First-principles data

Crystal; System; Functional; Remark; Result
aqueous-phase process Si(OH)(NH2)2(NHSiH3) + H2SO4 → SiH3(NH2) + Si(OH)(NH2)2(OS(O)2(OH)); in pure water, 1 M undissociated molecules, continuum solvation only; ωB97M-V/SMD//B3LYP-D4; checked against only a few measurements; "Gibbs energy of reaction at 25 °C -102.1 kJ/mol; electronic energy of reaction -108.8 kJ/mol"
aq. reaction producing SiH3(OH) + Si(OH)3(CH2SiH3) from H2O + Si(OH)2(OSiH3)(CH2SiH3); in pure water, 1 M undissociated molecules, continuum solvation only; ωB97M-V/SMD//B3LYP-D4; checked against only a few measurements; "Gibbs energy of reaction at 25 °C 6.5 kJ/mol; electronic energy of reaction 21.8 kJ/mol"
reaction in water with HF and Si(OH)3(N(SiH3)2) as reactants and SiF(OH)3 and SiH3(NHSiH3) as products; in pure water, 1 M undissociated molecules, continuum solvation only; LC-ωPBE-D3(BJ)/SMD//B3LYP-D4; "checked against only a few measurements; the continuum hydrates HF too weakly"; Gibbs energy of reaction at 25 °C -67.3 kJ/mol
reaction in water with HF and SiF3(OP(O)(OH)2) as reactants and SiF4 and H3PO4 as products; in pure water, 1 M undissociated molecules, continuum solvation only; ωB97M-V/SMD//B3LYP-D4; "checked against only a few measurements; the continuum hydrates HF too weakly"; "Gibbs energy of reaction at 25 °C -36.2 kJ/mol; electronic energy of reaction -29.7 kJ/mol"